Calculated properties

compound	symmetry	case	method	remark	result
Th$_3$Rh$_3$Al$_2$Ga	Amm2	-	LDA	-	electronic DOS in a window of about ±0.4 eV centered on the Fermi energy 0.659 states/eV per atom
Fe2PtPd	Pmmm	(110) surface, 8.7 Å film	PBEsol	-	work function φ 5.02 eV
CsK$_3$Br$_4$	Im$\bar{3}$m	Te$_{\mathrm{Br}}$, on 1 of 16 sublattice sites	PBE	-	substitution energy E$_{sub}$ 3.00 eV
wurtzite magnesium telluride(10$\bar{1}$0)	-	8.0 Å thick film	PBE	-	surface formation energy 0.28 J/m2
RbO	Immm	(100) surface, 12.5 Å film	PBEsol	-	surface formation energy 0.42 J/m2
Ga$_2$AlP$_2$As	P3m1	Si$_{\mathrm{As}}$, on 1 of 4 sublattice sites	r2SCAN	doubtful: the moment doesn't fit the electron count, so bands are partly filled on this k-mesh	total magnetization of the cell 0.556 μ_B; maximum local spin moment 0.086 μ_B
geikielite (MgTiO3)	R-3	(11-20) surface, 7.6 Å film	PBE	-	electron affinity 4.01 eV
Lu$_3$Pt$_2$NiBi$_3$	Imm2	-	PET-OMat-S+D3(BJ) (machine-learned potential)	-	ΔE$_f$ -0.86 eV atom⁻¹
chalcopyrite magnesium silicon phosphide(110)	-	8.1 Å thick film	r2SCAN	-	surface formation energy 0.90 J/m2
Sn$_2$GeSTe$_2$(11$\bar{2}$0)	P3m1	4.2 Å thick film	HSE06	-	computed minimum direct band gap 1.662 eV
TiCrC$_2$	R$\bar{3}$m	-	MACE-MPA-0 (machine-learned potential)	-	bulk modulus B$_0$ 276 GPa
AlBNP	P-6m2	neutral B-on-P antisite, 48-atom cell	LDA	-	total magnetization of the cell 0.000 μ_B; maximum local spin moment 0.000 μ_B